{"compound": "Fm-3m LiCl(100) on I4/mmm Ca2ZnN2(001), fit 2", "method": "r²SCAN+rVV10", "work per unit area to separate the interface into two free surfaces [J m-2]": 0.403, "minimum distance across the interface d_min [angstrom]": 1.89, "potential step due to the interface dipole [eV]": 0.490}
{"compound": "Fe(110) on top of LaInO3(001), lattice match 2", "method": "r²SCAN+rVV10", "remark": "this method failed a lab check: work of separation", "work per unit area to separate the interface into two free surfaces [J m-2]": 2.46}
{"compound": "Ru(0001) in contact with CuAlO2(01−12)", "method": "r²SCAN+rVV10", "remark": "this method failed a lab check: a work of adhesion's change between two substrates", "reversible work per unit area to separate the interface into two free surfaces [J m-2]": 1.61, "work of adhesion (lesser of the work of separation and twice the metal surface energy) [J m-2]": 1.61, "equilibrium contact angle [deg]": 120}
{"compound": "Zn2InSbO6", "space_group": "R3", "method": "r²SCAN", "formation energy from the elements [eV/atom]": -1.68}
{"compound": "InGaSb2(100) [zincblende (110)] with an Ag2SiO3(010) overlayer", "method": "r²SCAN+rVV10 with HSE06 band edges", "valence band step from InGaSb2 to Ag2SiO3 [eV]": -1.62, "conduction band step from InGaSb2 to Ag2SiO3 [eV]": 0.282}
{"compound": "interface of β-Ga2O3 with β-AlxIn1−xGaO3 (x = 0.5) (substrate: β-Ga2O3(001))", "method": "a dielectric-dependent hybrid with spin–orbit coupling", "conduction band step from β-Ga2O3 to β-Al0.5In0.5GaO3 [eV]": -0.0594, "calculated Eg(β-Ga2O3) [eV]": 5.04, "calculated Eg(β-Al0.5In0.5GaO3) [eV]": 4.81}
{"compound": "F-43m CdS(100) on Pca21 PtGeSe(010)", "method": "r²SCAN+rVV10 with HSE06 band edges", "valence band step from PtGeSe to CdS [eV]": -0.923, "conduction band step from PtGeSe to CdS [eV]": 0.289}
{"compound": "La3Ti4O12", "space_group": "Pmm2", "method": "r²SCAN", "formation energy from the elements [eV/atom]": -3.56}
{"compound": "hexagonal MoS2(0001) with a CsN3(100) overlayer", "method": "r²SCAN+rVV10 with HSE06 band edges", "valence band step from MoS2 to CsN3 [eV]": -0.291, "conduction band step from MoS2 to CsN3 [eV]": 3.67}
{"compound": "RuPtBe2", "space_group": "Fm-3m", "method": "r²SCAN", "ρ [g cm⁻³]": 11.96, "energy above the lowest-energy combination of other phases [meV per atom]": 64, "cohesive energy Ec [eV/atom]": 5.42, "total DOS at the Fermi energy [per eV per atom]": 0.65}
{"compound": "Al(111) on top of BaI2(001)", "method": "r²SCAN+rVV10", "minimum distance across the interface d_min [angstrom]": 3.07, "potential step due to the interface dipole [eV]": 0.388}
{"compound": "P-31c Ti6O(0001) on Fm-3m Li3Sb(110), fit 2", "method": "r²SCAN+rVV10", "minimum distance across the interface d_min [angstrom]": 2.72, "potential step due to the interface dipole [eV]": 0.965}